According to HSE, Al1 As2 In2 P1 (Cm) has a theoretical energy gap of 1.48 eV.
According to vdW-DF3-opt2, Ge1 La1 Pd2 Si1 (I4mm) has a volume per atom of 18.8 Å^3/atom.